[DFT (r2SCAN)] zinc-blende GaAs (F-43m), Si on As's site next to Si on Ga's site, charge 0, C3v symmetry, local vibrational mode: the 2nd highest of 4, 2-fold degenerate: isotope shift of the harmonic wavenumber (³⁰Si in place of ²⁸Si at both of the defect's Si) = -10.7 cm-1
[LAK on r2SCAN geometries] amorphous ternary oxide containing gallium and zinc in a mole ratio of 1 to 5, O atom (bonded to 3 Zn; 3.05 Å from the defect) at an O vacancy (charge 0; the missing O was bonded to 4 Zn; nearest metals Zn at 1.5 Å, Zn at 1.7 Å, Zn at 2.0 Å, Zn at 2.1 Å and Zn at 2.8 Å) (remark: such values missed their lab check; a learned potential made the glass): quadrupole coupling C_Q of ¹⁷O = 4.64 MHz